Simulation summary

According to DFT (r2SCAN), the (10-10) InY3 surface (P63/mmc) has a surface energy γ of 1.0 J/m^2. At the DFT (r2SCAN) level, the (1 0 3) AlRe2 surface (I4/mmm) shows a surface energy γ of 2.9 J/m^2.